First-principles data

Q: What does DFT (PBEsol) give for the (0001) surface of Fe2Al (space group P-3m1) (10.2 Å film) (remark: doubtful)?
A: The magnetocrystalline anisotropy per area of the film (positive for an easy axis) is -0.644 mJ/m².